{"formula": "NaBi3O4Br2", "sg": "Amm2", "xc": "r2SCAN", "electron band mass [m₀]": 0.54}
{"formula": "K3NpSb2Te6", "sg": "C2/m", "xc": "r2SCAN+rVV10", "electron band mass [m₀]": 0.66}
{"formula": "Ga2VCl8", "sg": "C2/c", "xc": "r2SCAN+U+rVV10", "electron band mass [m₀]": 0.66}
{"formula": "BaEuZr2O6", "sg": "P4/mmm", "xc": "r2SCAN", "electron band mass [m₀]": 0.51}
{"formula": "In5Se5Cl", "sg": "P2_1/m", "xc": "r2SCAN+rVV10", "electron band mass [m₀]": 0.46}
{"formula": "AcPdIrO6", "sg": "P-31c", "xc": "r2SCAN", "electron band mass [m₀]": 12.00}
{"formula": "RuTa2O7F", "sg": "Cmmm", "xc": "r2SCAN", "electron band mass [m₀]": 6.30}
{"formula": "Li2Tl2GeTe4", "sg": "Fmm2", "xc": "r2SCAN+rVV10", "electron band mass [m₀]": 0.39}
{"formula": "beta-ZrMo2O8", "xc": "r2SCAN", "electron band mass [m₀]": 2.00}
{"formula": "Fr3MnBr5", "sg": "I4/mcm", "xc": "r2SCAN+U+rVV10", "electron band mass [m₀]": 0.33}
{"formula": "NiPd2F8", "sg": "C2/m", "xc": "r2SCAN+U", "electron band mass [m₀]": 2.10}
{"formula": "RbPmMo2O8", "sg": "P-3m1", "xc": "r2SCAN", "electron band mass [m₀]": 1.60}